DFT results

According to r²SCAN+rVV10, Ba3PdP4 (Immm) has a states at the Fermi level of 0.24 per eV per atom.
According to r2SCAN meta-GGA, Mn5Ru6Ga (Cmmm) has a states at the Fermi level of 0.51 per eV per atom.